{"compound": "PbTaS2", "space_group": "P6_3/mmc", "method": "DFT (r2SCAN)", "shear modulus of elasticity [GPa]": 28.3, "Young's modulus E [GPa]": 75.7, "Poisson's ratio": 0.34, "density [g cm⁻³]": 8.56, "bulk modulus of elasticity [GPa]": 77.7, "elastic anisotropy (universal index)": 9.4}
{"compound": "BaBiVO5", "space_group": "P-1", "method": "DFT (r2SCAN)", "shear modulus of elasticity [GPa]": 22.2, "Young's modulus E [GPa]": 54.1, "Poisson's ratio": 0.22, "density [g cm⁻³]": 5.74, "bulk modulus of elasticity [GPa]": 29.2, "elastic anisotropy (universal index)": 3.3}
{"compound": "cadmium pyrovanadate (Cd2V2O7)", "space_group": "P-1", "method": "DFT (r2SCAN)", "shear modulus of elasticity [GPa]": 38.2, "Young's modulus E [GPa]": 103, "Poisson's ratio": 0.35, "density [g cm⁻³]": 5.17, "bulk modulus of elasticity [GPa]": 109, "elastic anisotropy (universal index)": 0.61}
{"compound": "RhCuGa2", "space_group": "I-4m2", "method": "DFT (r2SCAN)", "shear modulus of elasticity [GPa]": 55.6, "Young's modulus E [GPa]": 150, "Poisson's ratio": 0.35, "density [g cm⁻³]": 9.45, "bulk modulus of elasticity [GPa]": 164, "elastic anisotropy (universal index)": 2.8}
{"compound": "La4PdCu3", "space_group": "Pmm2", "method": "DFT (r2SCAN)", "shear modulus of elasticity [GPa]": 9.7, "Young's modulus E [GPa]": 27.5, "Poisson's ratio": 0.41, "density [g cm⁻³]": 7.00, "bulk modulus of elasticity [GPa]": 53.1, "elastic anisotropy (universal index)": 1.6}
{"compound": "Sc2Pt2GeSi3", "space_group": "Cm", "method": "DFT (r2SCAN)", "shear modulus of elasticity [GPa]": 64.4, "Young's modulus E [GPa]": 167, "Poisson's ratio": 0.30, "density [g cm⁻³]": 8.09, "bulk modulus of elasticity [GPa]": 136, "elastic anisotropy (universal index)": 0.47}
{"compound": "CuWO3F2", "space_group": "P2_1/m", "method": "DFT (r2SCAN)", "shear modulus of elasticity [GPa]": 47.0, "Young's modulus E [GPa]": 119, "Poisson's ratio": 0.26, "density [g cm⁻³]": 6.23, "bulk modulus of elasticity [GPa]": 73.9, "elastic anisotropy (universal index)": 2.8}
{"compound": "SrTiRh", "space_group": "P4/nmm", "method": "DFT (r2SCAN)", "shear modulus of elasticity [GPa]": 12.3, "Young's modulus E [GPa]": 32.2, "Poisson's ratio": 0.31, "density [g cm⁻³]": 5.00, "bulk modulus of elasticity [GPa]": 17.4, "elastic anisotropy (universal index)": 4.7}
{"compound": "C24H20Br2N2O4", "space_group": "P-1", "method": "r2SCAN+rVV10", "shear modulus of elasticity [GPa]": 6.2, "Young's modulus E [GPa]": 15.8, "Poisson's ratio": 0.27, "density [g cm⁻³]": 1.79, "bulk modulus of elasticity [GPa]": 11.2, "elastic anisotropy (universal index)": 2.2}
{"compound": "Sc3Ni2Cu2", "space_group": "C2/m", "method": "DFT (r2SCAN)", "shear modulus of elasticity [GPa]": 26.7, "Young's modulus E [GPa]": 73.8, "Poisson's ratio": 0.38, "density [g cm⁻³]": 5.67, "bulk modulus of elasticity [GPa]": 103, "elastic anisotropy (universal index)": 2.4}
{"compound": "Nb2FePdSn2", "space_group": "I-42d", "method": "DFT (r2SCAN)", "shear modulus of elasticity [GPa]": 68.1, "Young's modulus E [GPa]": 179, "Poisson's ratio": 0.31, "density [g cm⁻³]": 8.64, "bulk modulus of elasticity [GPa]": 160, "elastic anisotropy (universal index)": 0.04}
{"compound": "FeNi5Al2", "space_group": "Pbam", "method": "DFT (r2SCAN)", "shear modulus of elasticity [GPa]": 89.4, "Young's modulus E [GPa]": 232, "Poisson's ratio": 0.30, "density [g cm⁻³]": 7.46, "bulk modulus of elasticity [GPa]": 194, "elastic anisotropy (universal index)": 1.4}
{"compound": "Ti3CoPd2", "space_group": "P4/mmm", "method": "DFT (r2SCAN)", "shear modulus of elasticity [GPa]": 48.5, "Young's modulus E [GPa]": 132, "Poisson's ratio": 0.36, "density [g cm⁻³]": 7.73, "bulk modulus of elasticity [GPa]": 152, "elastic anisotropy (universal index)": 0.70}
{"compound": "barium diselenide (BaSe2)", "space_group": "C2/c", "method": "r2SCAN+rVV10", "shear modulus of elasticity [GPa]": 13.0, "Young's modulus E [GPa]": 34.7, "Poisson's ratio": 0.34, "density [g cm⁻³]": 4.96, "bulk modulus of elasticity [GPa]": 34.6, "elastic anisotropy (universal index)": 1.1, "expt.": "density = 4.94 g/cm³ (ThC2 type, X-ray diffraction)"}
{"compound": "potassium silver nitrate (KAg(NO3)2)", "space_group": "P2_1/c", "method": "DFT (r2SCAN)", "shear modulus of elasticity [GPa]": 10.7, "Young's modulus E [GPa]": 28.2, "Poisson's ratio": 0.32, "density [g cm⁻³]": 3.28, "bulk modulus of elasticity [GPa]": 24.9, "elastic anisotropy (universal index)": 0.48, "expt.": "KAg(NO3)2 (phase not stated): density = 3.219 g/cm³ (monoclinic)"}
{"compound": "CaIrSb2", "space_group": "P4/nmm", "method": "DFT (r2SCAN)", "shear modulus of elasticity [GPa]": 36.4, "Young's modulus E [GPa]": 92.0, "Poisson's ratio": 0.26, "density [g cm⁻³]": 8.34, "bulk modulus of elasticity [GPa]": 61.8, "elastic anisotropy (universal index)": 0.72}
{"compound": "Zn3Mo2O9", "space_group": "P2_1/m", "method": "DFT (r2SCAN)", "shear modulus of elasticity [GPa]": 27.9, "Young's modulus E [GPa]": 70.9, "Poisson's ratio": 0.27, "density [g cm⁻³]": 4.32, "bulk modulus of elasticity [GPa]": 48.9, "elastic anisotropy (universal index)": 0.45}
{"compound": "CaMnF6", "space_group": "R-3", "method": "r2SCAN+U", "shear modulus of elasticity [GPa]": 17.7, "Young's modulus E [GPa]": 38.4, "Poisson's ratio": 0.09, "density [g cm⁻³]": 3.13, "bulk modulus of elasticity [GPa]": 12.6, "elastic anisotropy (universal index)": 7.2, "expt.": "density = 3.07 g/cm³ (LiSbF6 type, powder, X-ray density)"}
{"compound": "Ca2ZrPt4Ga3", "space_group": "P-4m2", "method": "DFT (r2SCAN)", "shear modulus of elasticity [GPa]": 34.0, "Young's modulus E [GPa]": 93.1, "Poisson's ratio": 0.37, "density [g cm⁻³]": 9.95, "bulk modulus of elasticity [GPa]": 116, "elastic anisotropy (universal index)": 1.0}
{"compound": "Y2MgIrO6", "space_group": "P21/c", "method": "DFT (r2SCAN)", "shear modulus of elasticity [GPa]": 74.5, "Young's modulus E [GPa]": 197, "Poisson's ratio": 0.32, "density [g cm⁻³]": 7.12, "bulk modulus of elasticity [GPa]": 179, "elastic anisotropy (universal index)": 0.46}
{"compound": "Ba2Zn4Ga", "space_group": "P2_1/m", "method": "DFT (r2SCAN)", "shear modulus of elasticity [GPa]": 10.5, "Young's modulus E [GPa]": 28.6, "Poisson's ratio": 0.36, "density [g cm⁻³]": 5.62, "bulk modulus of elasticity [GPa]": 32.8, "elastic anisotropy (universal index)": 3.0}
{"compound": "LuMoO4", "space_group": "C2/c", "method": "r2SCAN+U", "shear modulus of elasticity [GPa]": 79.7, "Young's modulus E [GPa]": 208, "Poisson's ratio": 0.30, "density [g cm⁻³]": 7.90, "bulk modulus of elasticity [GPa]": 173, "elastic anisotropy (universal index)": 0.21}
{"compound": "Na2PtH6", "space_group": "Fm-3m", "method": "DFT (r2SCAN)", "shear modulus of elasticity [GPa]": 18.0, "Young's modulus E [GPa]": 43.8, "Poisson's ratio": 0.22, "density [g cm⁻³]": 4.28, "bulk modulus of elasticity [GPa]": 25.9, "elastic anisotropy (universal index)": 0.04}
{"compound": "NbRhAl2", "space_group": "P4/mmm", "method": "DFT (r2SCAN)", "shear modulus of elasticity [GPa]": 93.7, "Young's modulus E [GPa]": 239, "Poisson's ratio": 0.28, "density [g cm⁻³]": 6.95, "bulk modulus of elasticity [GPa]": 177, "elastic anisotropy (universal index)": 0.63}